a-SiO2 slab with 4.1 surface OH per nm², dimethylbis(methylcyclopentadienyl)hafnium adsorbed on a full inhibitor layer of (dimethylamino)trimethylsilane (bound by SiMe3(NMe2) + H* → SiC3H9* + C2H7N; 2.8 per nm²), 1.45 nm² periodic slab model by rev-vdW-DF2//r2SCAN+rVV10 (remark: not checked against measurements; one patch of a glass that a learned potential made; the slab has a lower form) → molecular ΔE_ads (negative for binding) -0.59 eV